Computed values

Q: What does PET-OMAD-S (machine-learned potential) give for orthorhombic Sr₈Cd₂In₂SnSi₃ in Fmm2?
A: The shear modulus (Hill average) is 19.35 GPa, the Young's modulus (Hill average) is 48.40 GPa, the highest zone-centre vibration of the computed cell is 235.3 cm⁻¹, the energy of mixing from Sr4CdInSi2 and Sr4CdInSn2 in the Pmm2 structure is 5.066 meV/atom, the Poisson's ratio (Hill average) is 0.251 and the longitudinal speed of sound in a polycrystal is 3.605 km/s.